DFT results

Crystal  Symmetry  System  Theory  Remark  Result
cubic FeIr3  Pm-3m  -  DFT-r2SCAN  -  shear modulus G 162 GPa; modulus of elasticity 412 GPa
monoclinic Pb2Ti3O8  C2/m  -  HSE06+D3  -  theoretical min. direct gap 3.03 eV; bandgap calculated with spin–orbit coupling (SOC) 2.73 eV; density 6.55 g cm⁻³; decomposition energy (negative if stable) 38 meV per atom
tetragonal Sr3Zr2O7(1 1 0)  I4/mmm  -  DFT-r2SCAN  -  surface energy γ 1.0 J m⁻²
monoclinic YCuSe2  P21/c  -  DFT-HSE06  -  theoretical min. direct gap 1.79 eV; bandgap calculated with spin–orbit coupling (SOC) 1.70 eV
tetragonal MgIn2SnAs4  I-42m  point defect Ni_Sn  r2SCAN+rVV10, against HSE06's band edges  -  depth of the donor charge transition level from the CBM 0.68 eV; acceptor level above the VBM 0.24 eV; depth of the deepest CTL from the closest band edge 0.24 eV; defect PL peak position 0.57 eV; classical energy barrier to non-radiative capture at the defect 0.74 eV
tetragonal LaAg5F8  I-4m2  -  HSEsol  -  heat of formation -1.9 eV atom⁻¹
rhombohedral NaZn4As3(10-14)  R-3m  -  RPBE  relaxed again to a volume 8% larger than its try's  DFT-RPBE adsorption energy E_ads of H 0.64 eV
cubic Zr4Pd2N(1 1 1)  Fd-3m  -  the study of adsorption in HSE06+D4 (starting from r2SCAN's structures)  -  HSE06-D4 adsorption energy of CO -3.49 eV
tetragonal MgZrBi  P4/nmm  -  DFT-r2SCAN  -  compression modulus 69 GPa
orthorhombic Na2CuAlP2  Ibam  -  r2SCAN+rVV10  -  theoretical min. direct gap 1.74 eV
orthorhombic Tb(SeO3)Cl  Pnma  -  DFT-HSE06  -  volume per atom 19 Å3/atom
tetragonal Hf4N5  I4/m  dilute solid solution of tungsten  DFT-r2SCAN  -  heat of solution of tungsten on the hafnium sublattice 0.92 eV; solution energy of W on the Hf site at saturation 0.92 eV; change in supercell volume on replacing one hafnium atom with tungsten -3.3 Å3